Computed values

Crystal	Symmetry	Case	Method	Remark	Magnetization M [μB per atom]	measured
titanium cobalt germanide TiCoGe	No. 189	-	TM	-	0.10	-
iron gallium germanide Fe₆GaGe	No. 187	-	r²SCAN	-	1.89	-
L12 AlCo₃	-	(001) plane strained biaxially by +3%	DFT-LDA	-	0.88	-
Co₄Ag intermetallic	No. 166	-	GGA-PBEsol	-	1.33	-
MnAu₂Sn intermetallic	No. 225	+1.5% [111] uniaxial strain, lateral dimensions fixed	MS1	-	1.09	-
strontium cobalt nickel phosphide SrCoNiP₂	No. 22	ordered, space group F222	GGA-PBEsol	-	0.04	-
Nb₆MoCo₅ intermetallic	No. 71	-	GGA-PBEsol	-	0.64	-
MnFe₃Co₃ intermetallic	No. 42	+2.4% strain applied along the [010] axis	r²SCAN	-	2.48	-
MnSe₂ (manganese diselenide)	No. 164	-	r2SCAN-L	-	1.00	MnSe2 (P-3m1): saturation moment per atom 1.3 μB (monolayer, film, approximate, MBE-grown on GaSe-seeded GaAs)
NpAsTe	No. 129	+3% [001] uniaxial strain, lateral dimensions fixed	r²SCAN	-	1.19	-
CsOsF₆ (caesium hexafluoroosmate(V))	No. 166	+1% [11̄00] uniaxial strain, lateral dimensions fixed	OFR2	-	0.38	-
copper(II) aluminate spinel	-	-0.5% strain applied along the [001] axis	r²SCAN	-	0.14	-
ruthenium platinum nickel germanide RuPtNi₂Ge₂	No. 99	-	r²SCAN	-	0.16	-
Fe₂IrRh₃Pt₃ intermetallic	No. 8	(010) plane strained biaxially by +0.5%	r²SCAN	not the ground state	0.93	-
NpAsS	No. 129	(001) plane strained biaxially by +1.5%	DFT-LDA	-	1.20	-
copper manganese iodide Cu₂MnI₄	No. 42	-	HSE	-	0.00	-
CrSCl	Pmmn	-	DFT-LDA	-	1.00	-
C₄H₁₂Br₄CuN₂	No. 15	at 9 GPa	HISS	-	0.04	-
C₁₄H₈Fe₂N₆O₄S₄	No. 2	at 2 GPa	SCAN	-	0.05	-
Sc₃HfCo₄ intermetallic	No. 47	(001) plane strained biaxially by -1.5%	r²SCAN	-	0.20	-
Fe₅Al₃ intermetallic	No. 65	+0.75% strain applied along the [001] axis	GGA-PBEsol	-	0.42	-
lithium lanthanum iron oxide LiLa₂FeO₆	No. 148	-1.5% strain applied along the [0001] axis	PBEsol+SOC	not the ground state	0.30	-
iron silicide Fe₃Si₄	No. 12	AFM, alternating (010) planes	BEEF-vdW	-	0.00	-
tantalum manganese germanide TaMnGe	No. 189	-	DFT-LDA	-	0.19	-
NpAu₂Sn₂ intermetallic	No. 139	-	GGA-PBEsol	not the ground state	0.85	-
Gd2CrO6	I-42m	-	PBEsol+SOC	-	1.55	-
L12 FePd₃	-	-1.6% strain applied along the [110] axis	HSE	-	1.14	unstrained FePd3 (Cu3Au type (L1_2), Pm-3m): saturation moment per atom 0.975 μB
Mn₂CuAl₅ intermetallic	No. 38	-	DFT-LDA	-	0.49	-
Pd₃Fe₇ intermetallic	No. 12	AFM, alternating (010) planes	r²SCAN	-	0.00	-
manganese copper oxide Mn₇CuO₈	No. 123	-	r2SCAN+rVV10	not the ground state	2.14	-
scandium iron carbide ScFeC₂	No. 38	-	GGA-PBEsol	-	0.21	-
MoIr2Co	Ama2	-	TM	-	0.25	-